Simulation summary

[r²SCAN] MgCd4Se5 [I-4]: mean electron effective mass = 0.13 m_e
[LDA] MgHfO3 [R-3]: mean electron effective mass = 1.97 m_e
[WC] monoclinic YWN3 [Pm]: mean electron effective mass = 0.33 m_e
[r²SCAN] monoclinic GaAlB2As2P2 [Pm]: mean electron effective mass = 0.43 m_e
[r²SCAN] monoclinic Ga5P4Sb [Cm]: mean electron effective mass = 0.26 m_e
[TASK] RbKSe [F-43m]: mean electron effective mass = 0.41 m_e
[r2SCAN+SOC] monoclinic Al3InP2Sb2 [Cm]: mean electron effective mass = 0.37 m_e
[r2SCAN+D3(BJ)] monoclinic Sr4Te2Br3Cl [Cm] (remark: doubtful): mean electron effective mass = 0.49 m_e
[PBEsol] tetragonal SrSnN2 [I-42d]: mean electron effective mass = 0.22 m_e
[PBEsol] tetragonal Na2MgZnAs2 [P-4m2]: mean electron effective mass = 0.07 m_e
[optB88-vdW] rhombohedral MgGeTe2 [R-3m]: mean electron effective mass = 0.19 m_e
[r²SCAN] cubic Ba2ZrMnO6 [Fm-3m] (remark: not the ground state; doubtful): mean electron effective mass = 0.50 m_e
[r²SCAN] tetragonal K2Mg2AsP [P4mm], superlattice with 1/1 periodicity: mean electron effective mass = 0.20 m_e
[r²SCAN] monoclinic Cd2Sn2AsP2Sb [C2] (remark: doubtful: the gap is so narrow that the bands may be inverted): mean electron effective mass = 0.02 m_e
[PBEsol] BaNbSbO6 [Cm]: mean electron effective mass = 0.74 m_e
[r²SCAN] trigonal InGaAlSb3 [P3m1] (remark: doubtful: the gap is so narrow that the bands may be inverted): mean electron effective mass = 0.03 m_e
[r2SCAN+D3(BJ)-ATM] rhombohedral RbB2NbO6 [R-3] (remark: doubtful): mean electron effective mass = 1.04 m_e
[r²SCAN] trigonal MgZn5O6 [P31m]: mean electron effective mass = 0.23 m_e
[r²SCAN] InAu2AsS4 [P1]: mean electron effective mass = 0.69 m_e
[PBEsol] rhombohedral Cd2Be4S5Se [R3m]: mean electron effective mass = 0.33 m_e
[LDA] triclinic K2ScInI4Br2 [P-1] (remark: doubtful): mean electron effective mass = 0.78 m_e
[HSE06] triclinic MoWO6 [P-1]: mean electron effective mass = 0.67 m_e
[r²SCAN] orthorhombic Al2PAs [Pmn2_1] (remark: doubtful): mean electron effective mass = 0.32 m_e
[TASK] RbNaGe2H6 [Pm]: mean electron effective mass = 0.68 m_e